crystal, system, functional, ⁶⁹Ga nuclear quadrupole coupling eQV_zz/h [MHz], asymmetry parameter of the electric-field-gradient (EFG) tensor, integrated spin magnetization in the atom's Voronoi volume [electrons], local s-channel spin population (PAW-sphere projection) [electrons], p-projected spin magnetization within the atom's PAW sphere [electrons], N_d↑ − N_d↓ in the atom's PAW sphere [electrons]
alpha-GaN, "v_Ga–H_i center, charge 0, spin 1, about Cs symmetry, nucleus: Ga with 4 N at 1.88 to 1.99 Å, 3.29 Å from the atom with the most spin, mean of 2 alike", HSE06 hybrid DFT, -22.2, 0.17, -0.002, -0.001, -0.001, 0.001